| formula | functional | remark | result |
|---|---|---|---|
| the gas-phase ligand exchange RhCl(CO)2 + SiH(CH3)3 → RhH(CO)2 + SiCl(CH3)3 | r2SCAN-D4//ωB97X-D3(BJ) | not checked against measurements | 298 K enthalpy of the transition structure for elementary step 2 of 2 on the singlet PES relative to infinitely separated reactants -54.4 kJ/mol |
| reaction MoO2Cl2(g) + Si2H6(g) → MoO2(SiH3)Cl(g) + SiH3Cl(g) | PW6B95-D3(BJ)//ωB97X-D3(BJ) | not checked against measurements; DFT didn't confirm the whole path; part of the path wasn't followed, so the barrier may be higher | ΔH‡(298 K) from separated reactants on the singlet surface 117.1 kJ/mol |